DFT results

According to r²SCAN, orthorhombic BaY2NiO5 in Immm has a net magnetic moment μ of 0.0 μ_B/atom.